Simulation summary

r²SCAN run on Al₂Tl₂SSe₃ (space group P3m1, No. 156), -2% isotropic strain within the (0001) plane finished: lattice constant a = 3.650 Å, lattice constant c = 15.55 Å, density = 6.774 g/cm³, mean distance to the nearest neighbour = 2.699 Å, shortest distance from Se to its first shell of neighbours = 2.537 Å, longest distance from Se to its first shell of neighbours = 2.549 Å
r²SCAN run on Ca₂MgS₃ (space group P3̄m1, No. 164) finished: bulk modulus = 67 GPa
GGA-PBEsol run on Ti4CoIrAl4 (space group P-1) (remark: doubtful: it relaxed to a cell whose proportions differ from the given one's by over 8%) finished: density of states within about 0.4 eV of the Fermi level = 0.831 states/eV per atom, spin polarisation near the Fermi level = -1.44 %, shear modulus (Hill average) = 62.21 GPa, Young's modulus (Hill average) = 162.3 GPa, highest zone-centre vibration of the computed cell = 368.1 cm⁻¹, largest spin moment on one atom = 0.410 μB
MACE-MPA-0 (machine-learned potential) run on K2NiF4-type Rb₂MgF₄ (remark: without LO-TO splitting) finished: top optical phonon = 401 cm-1
GGA-PBEsol run on Sc2AlF9 (space group P-3m1), -2.4% biaxial strain in the (0001) plane, other dimensions held finished: static permittivity = 7.6
r²SCAN run on Mg4SSe3 (space group Pm-3m), at 3 GPa finished: lowest optical phonon at the zone centre (negative if imaginary) = 83.15 cm⁻¹, mean lattice thermal conductivity at 300 K = 12.14 W/(m K), mean lattice thermal conductivity at 300 K with a single isotope of each element = 12.42 W/(m K)
GGA-PBEsol run on CaTl₂Br₄ (space group C2/m, No. 12) finished: mean electronic relative permittivity = 4.248, long-wavelength refractive index (mean over directions) = 2.061
r2SCAN+D3(BJ)-ATM run on BaAlGaSiSe₆ (space group P1, No. 1) (remark: doubtful) finished: hole mass (harmonic mean over directions) = 1.029 m_e
GGA-PBEsol run on Mg₂Hg₂Se₃Te (space group R3m, No. 160) finished: volume = 29.1 Å³/atom
HSE run on LaMnRuP₂ (space group I4̄m2, No. 119) finished: calculated band gap = 0.00 eV
r²SCAN run on Ag₃AlGa₂O₆ (space group C2/m, No. 12) finished: energy of formation = -1.67 eV/atom
WC run on BPO₄ (space group F4̄3m, No. 216) finished: calculated band gap = 6.93 eV
r2SCAN+SOC run on NbPd (space group P4/nmm, No. 129) finished: volume = 16.5 Å³/atom
GGA-PBEsol run on Cu₂GaBTe₂Se₂ (space group C2, No. 5) finished: longitudinal speed of sound in a polycrystal = 4.425 km/s, transverse speed of sound in a polycrystal = 2.388 km/s, elastic Debye temperature = 286.0 K
r2SCAN+rVV10 run on Zn₂In (space group Pmmn, No. 59) finished: density of states within about 0.2 eV of the Fermi level = 0.324 states/eV per atom
GGA-PBEsol run on In₂Al₄Sb₃As₃ (space group P3m1, No. 156) finished: elastic constant C44 = 21.85 GPa, Poisson's ratio (Hill average) = 0.300, Vickers hardness (empirical estimate) = 3.807 GPa, longitudinal speed of sound in a polycrystal = 4.354 km/s, transverse speed of sound in a polycrystal = 2.327 km/s, elastic Debye temperature = 256.2 K
PET-OMat-S (machine-learned potential) run on NaSbTe₂ (space group P4mm, No. 99) finished: lowest optical phonon at the zone centre (negative if imaginary) = -78.76 cm⁻¹
r²SCAN run on Ba₂CuO₃ (space group Immm, No. 71), -0.75% isotropic strain within the (001) plane (remark: without LO-TO splitting) finished: top optical phonon = 455 cm-1
GGA-PBEsol run on Mg₂Mn₂SeTe₃ (space group P4̄m2, No. 115) (remark: not the ground state) finished: energy of formation = -0.41 eV/atom
r²SCAN run on K₂Li₂TiSe₄ (space group C222, No. 21) (remark: without LO-TO splitting) finished: top optical phonon = 449 cm-1
PET-MAD-S 1.6 (machine-learned potential) run on Na₂LiRhH₆ (space group P3̄m1, No. 164), +0.8% isotropic strain within the (0001) plane (remark: without LO-TO splitting) finished: top optical phonon = 1875 cm-1
GGA-PBEsol run on HfZrSn₂S₈ (space group I4̄m2, No. 119) (remark: doubtful: the cell is unstable against strain in DFT) finished: elastic constant C11 = 138.4 GPa, elastic constant C12 = 34.20 GPa, elastic constant C13 = 53.80 GPa, elastic constant C33 = 220.8 GPa, elastic constant C44 = 25.50 GPa
SCAN run on TaNi (space group P4/nmm, No. 129), in the unit cell of TaPd finished: density of states within about 0.2 eV of the Fermi level = 0.558 states/eV per atom, mean Fermi velocity = 4.301 10⁵ m/s
GGA-PBEsol run on NaZnAsO4 (space group I-4), -2% uniaxial strain along [100] finished: static permittivity = 6.7
WC run on Zn4SSeTe2 (space group Cm) (remark: doubtful: it includes the strain energy of another functional's geometry) finished: energy of formation = -0.52 eV/atom
PET-MAD-S 1.6 (machine-learned potential) run on FrCsAgInCl₆ (space group F4̄3m, No. 216) finished: bulk modulus = 31 GPa
mBJ run on Cd2Zn4S3Se3 (space group P3m1), +1% biaxial strain in the (10-10) plane, other dimensions held finished: calculated smallest direct gap = 2.033 eV
r²SCAN run on AgZnGaSe3 (space group Cm) (remark: without LO-TO splitting) finished: top optical phonon = 267 cm-1
MS1 run on epsilon1-Cu₃Ge (space group Pmmn, No. 59) finished: density of states within about 0.2 eV of the Fermi level = 0.270 states/eV per atom
r²SCAN run on BaCaIr₂Ge₆ (space group Amm2, No. 38) finished: lowest optical phonon at the zone centre (negative if imaginary) = 77.10 cm⁻¹
SOGGA run on yuanjiangite (AuSn), uniaxial strain ∥ [112̄0]: +1% (remark: doubtful: the k-mesh, or the interpolation on it, may be too coarse) finished: lowest optical phonon at the zone centre (negative if imaginary) = 55.70 cm⁻¹
GGA-PBEsol run on In₂Al₄P₃As₃ (space group P3m1, No. 156) finished: energy of formation = -0.38 eV/atom